Q: What does r2SCAN+rVV10 give for Ba6Sr3In2As6Te3 (space group Aem2)?
A: The formation energy is -1.44 eV/atom.